We ran rev-vdW-DF2//r²SCAN+rVV10 on thiophene adsorbed on α-cristobalite SiO2(101) with 2.4 OSiMe3 and 2.4 OH per nm² (adsorbed as the whole molecule, 0.61 per square nanometre) (remark: not checked against measurements; one of several forms of this termination) and found that its energy of adsorption, negative when adsorption is favorable is -0.46 eV.

We ran RPBE//rev-vdW-DF2 on CH4 adsorbed on the Ir(111) surface precovered with 5.8 × 10^14 CH3C/cm² (periodic surface cell of 1.03 square nanometres) (remark: the same calculation in rev-vdW-DF2 missed its lab check on clean surfaces) and found that its E_ad (negative = bound) is 0.13 eV and its change in adsorption energy relative to the clean surface (positive = weaker binding) is 0.04 eV.

When SiMe3(NHSiMe3) adsorbed on W(110), with half a layer of O in threefold hollows (2×1) (adsorbed as the whole molecule, 0.88 per square nanometre) is calculated with r²SCAN+rVV10 (remark: not checked against measurements), the energy of adsorption, negative when adsorption is favorable is -0.86 eV.

When H2O2 on β-Si3N4(0001) with 6.0 F and 6.0 NH per nm² (adsorbed as the whole molecule, 0.67 per square nanometre) is calculated with rev-vdW-DF2//r²SCAN+rVV10 (remark: not checked against measurements), the energy of adsorption, negative when adsorption is favorable is -0.50 eV.

We ran RPBE//rev-vdW-DF2 on Ru(0001) slab with adsorbed cyclo[C(C(CH2)(CH3))CHCHC(CH3)CHCH] (remark: the same calculation in rev-vdW-DF2 missed its lab check) and found that its E_ad (negative = bound) is -1.13 eV and its ΔE_form (ref. CH4(g) and H2(g)) is 10.12 eV.

We ran RPBE//rev-vdW-DF2 on MoOCl4 adsorbed on Mo(110) already carrying 10.7 O adatoms per square nanometre (periodic surface cell of 1.12 square nanometres) (remark: the same calculation in rev-vdW-DF2 missed its lab check on clean surfaces; the layer rearranges into a higher form than its reference, and a lower one may exist; a pose with a barely broken bond is lower; an adsorbed state may be short-lived; it may split as it lands; the layer has a lower arrangement that the search missed) and found that its E_ad (negative = bound) is -0.52 eV and its change in adsorption energy relative to the clean surface (positive = weaker binding) is 3.36 eV.

We ran r²SCAN+rVV10 on adsorbed H2S on the NH-terminated TiN(111) surface, with NH groups occupying all of the next N positions (adsorbed as the whole molecule, 1.08 per square nanometre) (remark: not checked against measurements; an idealized termination) and found that its energy of adsorption, negative when adsorption is favorable is -0.26 eV.

When C6H6 on Si-terminated C54-TiSi2(111) is calculated with rev-vdW-DF2 (remark: this method missed its lab check), the E_ad (negative = bound) is -0.48 eV and the ΔE_form (ref. CH4(g) and H2(g)) is 5.89 eV.

When HfCp(NMe2)3 adsorbed on bare anatase TiO2(101) (coverage 0.52 per nm², intact) is calculated with HSE06-D3//r²SCAN+rVV10 (remark: not checked against measurements; the gap nearly closes, so it's sensitive to the cell and method), the energy of adsorption, negative when adsorption is favorable is -1.78 eV.

When Al(C2H5)2(acac) adsorbed on Al-terminated θ-CuAl2(001) (acac: acetylacetonate) is calculated with RPBE//rev-vdW-DF2 (remark: the same calculation in rev-vdW-DF2 missed its lab check), the E_ad (negative = bound) is -0.19 eV and the formation energy (reference phases: Al(s), CH4(g), H2O(g), H2(g)) is 7.53 eV.

We ran rev-vdW-DF2//r²SCAN+rVV10 on Hf(NEtMe)4 adsorbed on fluorinated α-Al2O3(0001), with 15.3 bridging F per nm² (adsorbed as the whole molecule, 0.73 per square nanometre) (remark: not checked against measurements) and found that its energy of adsorption, negative when adsorption is favorable is -0.64 eV.

When N2 on Al-terminated γ-TiAl(110) is calculated with RPBE//rev-vdW-DF2 (remark: the same calculation in rev-vdW-DF2 missed its lab check), the E_ad (negative = bound) is -0.26 eV and the ΔE_form (ref. NH3(g) and H2(g)) is 1.35 eV.

When CH3Cl on Si-terminated RhSi(011) (MnP prototype, axes b < a < c) is calculated with RPBE//rev-vdW-DF2 (remark: the same calculation in rev-vdW-DF2 missed its lab check), the E_ad (negative = bound) is 0.07 eV and the energy of formation from CH4(g), HCl(g) and H2(g) is 1.01 eV.

When atomic F adsorbed on Si(111), with one OH on each top Si atom (coverage 0.87 per nm²) is calculated with r²SCAN+rVV10 (remark: not checked against measurements; an idealized termination; a bond of the surface opens), the energy of adsorption, negative when adsorption is favorable is -3.80 eV and the E_ads (vs. ½ F2) is -2.93 eV.

We ran rev-vdW-DF2//r²SCAN+rVV10 on GaMe3 adsorbed on chlorinated monoclinic HfO2(-111), with 2.3 terminal Cl and 6.9 bridging Cl per nm² (adsorbed as the whole molecule, 0.76 per square nanometre) (remark: not checked against measurements) and found that its energy of adsorption, negative when adsorption is favorable is -0.44 eV.

We ran rev-vdW-DF2 on SiCl3CH3(ads) on Mo3Si(110) with Si termination (remark: this method missed its lab check) and found that its E_ad (negative = bound) is -0.48 eV and its formation energy referenced to gas-phase CH4, SiH4, HCl and H2 is -2.86 eV.

We ran RPBE-D3//r²SCAN+rVV10 on pyridine adsorbed on hydroxylated bixbyite Y2O3(111), with 3.1 bridging OH per nm² (adsorbed as the whole molecule, 0.52 per square nanometre) (remark: not checked against measurements) and found that its energy of adsorption, negative when adsorption is favorable is -0.93 eV.

We ran rev-vdW-DF2//r²SCAN+rVV10 on AlMe3 adsorbed on hydroxylated wurtzite ZnO(10-10), with 3.0 terminal OH, 3.0 bridging OH and 3.0 H2O per nm² (adsorbed as the whole molecule, 0.75 per square nanometre) (remark: not checked against measurements; counts from the monomer, though the vapour can be largely dimers; a bond of the surface opens) and found that its energy of adsorption, negative when adsorption is favorable is -1.35 eV.

We ran RPBE//rev-vdW-DF2 on the cyclic adsorbate cyclo[CH(CH3)CH2CH2CH2CH2] on a Rh(211) slab (remark: the same calculation in rev-vdW-DF2 missed its lab check) and found that its E_ad (negative = bound) is 0.34 eV and its ΔE_form (ref. CH4(g) and H2(g)) is 5.19 eV.

We ran optB88-vdW//rev-vdW-DF2 on AlHF2 on the Al/Ir-terminated (110) surface of IrAl (remark: the same calculation in rev-vdW-DF2 missed its lab check; a bond is so stretched that an adsorbate may be little more than its pieces) and found that its E_ad (negative = bound) is -2.98 eV and its ΔE_f (vs. Al(s), HF(g), H2(g)) is -5.47 eV.

We ran vdW-DF2 on tBuOH adsorbed on bare cubic TaN(100), distorted (adsorbed as the whole molecule, 0.65 per square nanometre) (remark: the same calculation in r2SCAN+rVV10 missed its lab check; the thin slab distorts; the surface is metastable, as it has a lower form) and found that its energy of adsorption, negative when adsorption is favorable is -1.04 eV.

When HBr adsorbed on Co(0001), with a full layer of H in fcc hollows (coverage 1.19 per nm², intact) is calculated with r²SCAN+rVV10 (remark: not checked against measurements), the energy of adsorption, negative when adsorption is favorable is -0.19 eV.

When CHF3 adsorbed on a bare RuAl(110) slab (adsorbed as the whole molecule, 1.00 per square nanometre) is calculated with vdW-DF2 (remark: the same calculation in r2SCAN+rVV10 missed its lab check), the energy of adsorption, negative when adsorption is favorable is -0.19 eV.

We ran r²SCAN+rVV10 on HF adsorbed on bare Ge(100), with buckled dimers (p(2×2)) (coverage 0.78 per nm², intact) (remark: this method missed its lab check) and found that its energy of adsorption, negative when adsorption is favorable is -0.32 eV.